## Fe₂Mn (I4/mmm, #139), uniaxial strain ∥ [110]: -4.5%
MEAM (force field) results
volume per atom: 12.0 A^3/atom